- SnGeO3 in R-3, +2% uniaxial strain along [11-20]: r²SCAN+rVV10 hole conductivity effective mass (directional harmonic mean) 0.501 m₀, strain energy Es 3.084 meV atom⁻¹, stress along the uniaxial loading direction (positive for tension) 3.561 GPa